Calculated properties

When Ag2BeSiO4 (space group Pca21) is calculated with r2SCAN, the mean Bader basin volume (Ag) is 16.8 Å³, the mean Bader basin volume (Be) is 1.4 Å³, the mean Bader basin volume (Si) is 2.7 Å³ and the mean Bader basin volume (O) is 12.8 Å³.